DFT results

[r²SCAN+rVV10] wurtzite GaN with Sc on 41.7% of the cation sites, (0001) film at +1% biaxial strain, one quasi-random Ga28Sc20N48 cell (remark: not checked against measurements): longitudinal sound velocity v_33^D = 6.72 km/s
[r²SCAN] beta-silicon nitride (P63/m, No. 176), C_Si-Hf_Si complex, charge -3, C1 symmetry, local vibrational mode: the highest of 2 found about its light atoms, mainly a stretch of N-C (remark: the defect has a further local mode, which wasn't calculated): harmonic isotope shift ν(¹³C) − ν(¹²C) for substitution of the defect C atom = -28.7 cm⁻¹, harmonic wavenumber shift Δν for ¹⁵N-for-¹⁴N substitution at one nitrogen atom 1.38 Å from the defect's carbon = -12.3 cm⁻¹